First-principles data

With r2SCAN, we obtain for Mg₄Ag₅Au in C2/m a ρλ figure of merit along the worst transport axis of 11.5 ×10⁻¹⁶ Ω m².

Calculations on Ni5SiTe2 in I4/mmm with r²SCAN+rVV10 yield a ρλ figure of merit along the worst transport axis of 85.2 ×10⁻¹⁶ Ω m².

Calculations on TiVGe in I4/mmm with r2SCAN yield a ρλ figure of merit along the worst transport axis of 27.3 ×10⁻¹⁶ Ω m².

Calculations on RuPdAs₆ in C2/m with r2SCAN yield a ρλ figure of merit along the worst transport axis of 591 ×10⁻¹⁶ Ω m².

With r2SCAN, we obtain for Zr₃Rh₃Zn₂ in P6₃/mcm a ρλ figure of merit along the worst transport axis of 19.2 ×10⁻¹⁶ Ω m².

Calculations on Ca₅Ga₃ in I4/mcm with r2SCAN yield a ρλ figure of merit along the worst transport axis of 36.8 ×10⁻¹⁶ Ω m² and a current spin polarization of 19 %.

With r2SCAN, we obtain for CaMg4Ga2 in Cmmm a ρλ figure of merit along the worst transport axis of 15.1 ×10⁻¹⁶ Ω m².

Calculations on Y₃Pd₄Ge₄ in Immm with r2SCAN yield a ρλ figure of merit along the worst transport axis of 25.1 ×10⁻¹⁶ Ω m².